DFT results

Calculations on Ti8FeCo3In4 (space group #1) with BEEF-vdW (remark: doubtful: it includes the strain energy of another functional's geometry) yield an energy of mixing ΔE_mix (reference states: Ti2CoIn and Ti2FeIn, both in space group C2/m) of 2.390 meV atom⁻¹.